(001) monoclinic Sc2Mo2C3 surface [C2/m], 15.5 Å film / LDA / work function 3.85 eV